Pt$_{2}$AgGa$_{2}$ in P4/mbm / PET-MAD-S 1.6 (machine-learned potential) (remark: without LO-TO splitting) / highest zone-center phonon frequency: 240 cm⁻¹
La4InGa3 in R-3m / PET-MAD-S 1.6 (machine-learned potential) (remark: without LO-TO splitting) / highest zone-center phonon frequency: 146 cm⁻¹
Mn$_{2}$Te$_{3}$ in P6$_{3}$/mcm / PBEsol (remark: without LO-TO splitting) / highest zone-center phonon frequency: 209 cm⁻¹
TaPt8 in I4/mmm / PET-OMat-S (machine-learned potential) (remark: without LO-TO splitting) / highest zone-center phonon frequency: 171 cm⁻¹
Hf$_{2}$ZrRhAu$_{2}$Al$_{3}$ in Amm2 / MACE-MPA-0 (machine-learned potential) (remark: without LO-TO splitting) / highest zone-center phonon frequency: 317 cm⁻¹
KClF6 in R-3 / PBEsol (remark: without LO-TO splitting) / highest zone-center phonon frequency: 580 cm⁻¹
CsMgBi in P4/nmm / PBEsol (remark: without LO-TO splitting) / highest zone-center phonon frequency: 237 cm⁻¹
Pd3Se in Cmcm / PBEsol (remark: without LO-TO splitting) / highest zone-center phonon frequency: 265 cm⁻¹
YPt$_{2}$Ge in P6$_{3}$/mmc / PET-OMat-S (machine-learned potential) (remark: without LO-TO splitting) / highest zone-center phonon frequency: 173 cm⁻¹
MgFeRhPt in F$\bar{4}$3m / PBEsol (remark: without LO-TO splitting) / highest zone-center phonon frequency: 329 cm⁻¹
Nb7Mn6 in R-3m / PET-OMat-S (machine-learned potential) (remark: without LO-TO splitting) / highest zone-center phonon frequency: 294 cm⁻¹
BaI$_{4}$ in P$\bar{1}$ / SevenNet-l3i5 (machine-learned potential) (remark: without LO-TO splitting) / highest zone-center phonon frequency: 139 cm⁻¹
MgScNi in Cmcm / PBEsol (remark: without LO-TO splitting) / highest zone-center phonon frequency: 267 cm⁻¹
ScZrRuFe in F-43m / MACE-MPA-0 (machine-learned potential) (remark: without LO-TO splitting) / highest zone-center phonon frequency: 234 cm⁻¹
Ta4WMo5 in P4/mmm / EAM (force field) (remark: without LO-TO splitting) / highest zone-center phonon frequency: 228 cm⁻¹
WFe$_{2}$Ni in I$\bar{4}$m2 / SevenNet-l3i5 (machine-learned potential) (remark: without LO-TO splitting) / highest zone-center phonon frequency: 262 cm⁻¹
RaCoO6At in P312 / PET-MAD-S 1.6 (machine-learned potential) (remark: without LO-TO splitting) / highest zone-center phonon frequency: 594 cm⁻¹
ordered Sr$_{0.5}$Ca$_{1.5}$Zn in P4/mmm / PET-OMAD-S (machine-learned potential) (remark: without LO-TO splitting) / highest zone-center phonon frequency: 175 cm⁻¹
LiCdPSe$_{4}$ in I$\bar{4}$ / PBEsol (remark: without LO-TO splitting) / highest zone-center phonon frequency: 429 cm⁻¹
Ni$_{8}$Cu in I4/mmm / PET-OMat-S (machine-learned potential) (remark: without LO-TO splitting) / highest zone-center phonon frequency: 265 cm⁻¹
Ca$_{2}$PbBr$_{6}$ in C2/m / SevenNet-l3i5+D3(BJ) (machine-learned potential) (remark: without LO-TO splitting) / highest zone-center phonon frequency: 211 cm⁻¹
Cs2NbSeCl5 in I4mm / GAM (remark: without LO-TO splitting) / highest zone-center phonon frequency: 333 cm⁻¹
Zr$_{4}$CoGa in P4/mcc / PBEsol (remark: without LO-TO splitting) / highest zone-center phonon frequency: 227 cm⁻¹
La3AlO in Cmcm / SevenNet-l3i5 (machine-learned potential) (remark: without LO-TO splitting) / highest zone-center phonon frequency: 266 cm⁻¹
Zr$_{4}$NiGa in I422 / MACE-MPA-0 (machine-learned potential) (remark: without LO-TO splitting) / highest zone-center phonon frequency: 170 cm⁻¹
TiAgAl$_{2}$ in I$\bar{4}$m2 / PBEsol+SOC (remark: without LO-TO splitting) / highest zone-center phonon frequency: 322 cm⁻¹
InGa$_{2}$P$_{2}$Sb in Imm2 / PBEsol (remark: without LO-TO splitting) / highest zone-center phonon frequency: 328 cm⁻¹
La$_{2}$Cr$_{2}$CSi$_{2}$ in I4/mmm / SevenNet-0 (machine-learned potential) (remark: without LO-TO splitting) / highest zone-center phonon frequency: 360 cm⁻¹
TaWN in P3m1 / PBEsol (remark: without LO-TO splitting) / highest zone-center phonon frequency: 531 cm⁻¹
ordered ZrIn$_{0.5}$Al$_{0.5}$ in Pmmm / PET-OMat-S (machine-learned potential) (remark: without LO-TO splitting) / highest zone-center phonon frequency: 257 cm⁻¹
Ca$_{2}$Pd$_{3}$ in Cmce / PBEsol (remark: without LO-TO splitting) / highest zone-center phonon frequency: 254 cm⁻¹
VMo$_{6}$ in R$\bar{3}$m / SevenNet-l3i5 (machine-learned potential) (remark: without LO-TO splitting) / highest zone-center phonon frequency: 217 cm⁻¹